We ran LAK on VMoS2Se2 [No. 156] (remark: doubtful: it includes the strain energy of another functional's geometry) and found that its heat of formation is -0.80 eV per atom.
When a nanosheet of MoSe2 (bilayer, 0° twist, Se at the hollow site) is calculated with HSE06@PBE, the calculated minimum direct band gap is 2.054 eV.
We ran DFT-LDA on InScGaAlO6 [R3] (2 + 2 superlattice) (remark: doubtful) and found that its direction-averaged hole mass m_h (harmonic mean) is 2.788 m0.
When a sheet of Y2Te2Se (two layers, turned 180°, Te over Y) is calculated with HSE06 hybrid DFT, the calculated minimum direct band gap is 1.983 eV.